First-principles data

tetragonal La2RuAlO6 (P4/mmm) (at 6 GPa) was studied in DFT-PBEsol, where its volume equals 11.1 Å³ per atom.

tetragonal LaTaO4 (P-4m2) was studied in RPBE (remark: doubtful: it includes the strain energy of another functional's geometry), where its formation energy equals -2.65 eV per atom.

YScAlN3 (P2/c) (at 5 GPa) was studied in DFT-PBEsol, where its longest distance from Al to its first shell of neighbours equals 2.248 Å and its change in volume equals -2.379 %.

Within DFT (LDA), alpha-LiBi (+2.4% uniaxial strain along [100]) (remark: doubtful: the k-mesh, or the interpolation on it, may be too coarse) is found to have a volume of 22.4 Å³ per atom.